DFT results

compound, symmetry, system, functional, remark, VBM depth below vacuum [eV]
LiCdSiO3(OH), P21, (001) surface, r2SCAN+D4, -, 7.41
YRbCs2H5F, "I4mm, tetragonal", (110) face, DFT-r2SCAN, -, 3.87
Cu3Na3As2S6, "I-43m, cubic", (110) face, DFT-r2SCAN, -, 5.52
MoBi2O6, "Aea2, orthorhombic", (110) face, DFT-r2SCAN, -, 6.30
lead(IV) sulfide (PbS2), "P-3m1, trigonal", (0001) face, r2SCAN+rVV10, -, 6.85
In2CsSbSe2, "P-4m2, tetragonal", (001) face, r2SCAN+rVV10, -, 2.20
Y2IrO6, P21/c, (10-2) surface, DFT-r2SCAN, -, 6.49
TaTi2ScZn2O10, "Pbcm, orthorhombic", (102) face, DFT-r2SCAN, -, 6.85
Ge2SiP4, "I-42m, tetragonal", (001) face, DFT-r2SCAN, -, 5.49
BiK3O, "Cm, monoclinic", (010) face, r2SCAN+rVV10, -, 2.83
BaCa4S5, I4/mmm, (110) surface, DFT-r2SCAN, -, 4.44
TiVO5H, "P2_1/c, monoclinic", (100) face, r2SCAN+U, -, 8.12
CsRbC2O4, P21/c, (010) surface, r2SCAN+rVV10, -, 4.51
WHoO4Cl, "C2/m, monoclinic", (001) face, DFT-r2SCAN, 4f levels left out, 8.79
SnGe15Si8, "P-42m, tetragonal", (001) face, DFT-r2SCAN, -, 4.88
LaLu(BO3)2, P21/m, (210) surface, DFT-r2SCAN, -, 6.20
Al2TeO6, "P-31m, trigonal", (11-20) face, DFT-r2SCAN, -, 8.00
SiSe, Cmc21, (010) surface, r2SCAN+rVV10, -, 4.95
VNb7O20, "Immm, orthorhombic", (110) face, DFT-r2SCAN, -, 6.74
ZnMg3O4, "R-3m, rhombohedral", (01-18) face, DFT-r2SCAN, -, 5.14
VHgO3, "P-1, triclinic", (01-1) face, r2SCAN+rVV10, -, 7.81
V2HfO6, "C2/m, monoclinic", (001) face, r2SCAN+U+rVV10, -, 5.39
KNaLa2V2O8, P21/m, (001) surface, DFT-r2SCAN, -, 2.04
AlRuO3, R32, (01-12) surface, DFT-r2SCAN, -, 4.82
Cs2WO4, Fmm2, (100) surface, r2SCAN+rVV10, -, 6.62
irarsite (IrAsS), P213, (100) surface, r2SCAN+rVV10, -, 5.24
ScBiSiO5, "P2_1/c, monoclinic", (101) face, DFT-r2SCAN, -, 6.63
PaNaO3, "P4/nmm, tetragonal", (001) face, r2SCAN+rVV10, -, 1.77
K2Ca2(SO4)3, P212121, (001) surface, DFT-r2SCAN, -, 6.87
AlGaNd2O6, "P2_1/c, monoclinic", (11-2) face, DFT-r2SCAN, 4f levels left out, 6.61
Sr5O9As2, "P2_1, monoclinic", (100) face, DFT-r2SCAN, -, 3.67
cubic stannous tungstate, -, (201) face, DFT-r2SCAN, -, 6.59